Calculated properties

HISS gives interstitial H near the interface of SiO2 on GaN(1-100) (0.1 Å into the amorphous SiO2 from interface 1, bonded to 1 N at charge +1, bonded to 1 N at charge -1) (remark: one site in one model; the H stays a proton, with its electrons on the stack's own atoms; the same calculation in HSE06 missed its lab check) an E(0/-1) − EV, with EV of GaN of 3.49 eV. TASK predicts that a near-interface H interstitial at Al2SiO5 on GaN(0001) (5.0 Å into the amorphous Al2SiO5 from interface 1, the Ga face, (0001), of GaN against Al2SiO5, bonded to 1 O at charge +1, bonded to 1 Si at charge -1) (remark: one site in one model; the same calculation in HSE06 missed its lab check) has an E(+1/-1) − EV, with EV of GaN of 2.74 eV. HISS predicts that an N vacancy near the interface of Si3N4 on the polar faces of GaN (2.2 Å into the amorphous Si3N4 from interface 2, the N face, (000-1), of GaN against Si3N4, at a site bonded to 3 Si) (remark: one site in one model; one charge is only metastable; the glass itself may hold the carrier; the same calculation in HSE06 missed its lab check) has an E(0/-1) − EV, with EV of GaN of 4.48 eV. TASK predicts that F on N's site with added H near the interface of Al2O3 on GaN(0001) (0.4 Å into the GaN from interface 1, the Ga face, (0001), of GaN against Al2O3) (remark: one site in one model; the same calculation in HSE06 missed its lab check) has an E(+3/+1) − EV, with EV of GaN of 1.21 eV.